DFT results

Q: What does rev-vdW-DF2 give for the (100) surface of BaPtGa (space group P4/nmm) (9.3 Å film) (remark: doubtful: it includes the strain energy of another functional's geometry)?
A: The surface energy σ is 0.71 J/m2.

Q: What does SOGGA give for the (100) surface of CaZn3Al (space group I4mm, #107) (film 4.2 angstroms in thickness) (remark: doubtful: it includes the strain energy of another functional's geometry)?
A: The surface energy σ is 1.06 J/m2.

Task: estimate the MACE-MPA-0 (machine-learned potential) result for the (100) surface of Ta8Nb5 (space group P-1, #2) (film 15.7 angstroms in thickness).
Answer: surface energy σ 2.35 J/m2

Task: estimate the r2SCAN+rVV10 result for the (110) surface of ZrCuGa (space group F-43m) (10.5 Å film).
Answer: surface energy σ 2.31 J/m2

Task: estimate the r²SCAN result for the (100) surface of Pt8Al (space group I4/mmm, #139) (film 8.3 angstroms in thickness).
Answer: surface energy σ 2.25 J/m2

Q: What does GGA-PBEsol give for the (001) surface of titanium arsenide (space group P2_13, #198) (film 7.5 angstroms in thickness)?
A: The surface energy σ is 0.87 J/m2.

Task: estimate the HISS result for the (110) surface of Sc5MnCu4 (space group P4/mmm, #123) (film 9.0 angstroms in thickness) (remark: doubtful: it includes the strain energy of another functional's geometry).
Answer: surface energy σ 1.34 J/m2

Task: estimate the optB88-vdW result for the (101) surface of NbRu3Ge2 (space group P4/mmm, #123) (film 5.7 angstroms in thickness) (remark: doubtful: it includes the strain energy of another functional's geometry).
Answer: surface energy σ 1.88 J/m2